DFT results

Q: What does DFT (r2SCAN) give for SrPt2ZnMg in I-4m2?
A: The electrical resistivity at 300 K is 11 micro-ohm cm.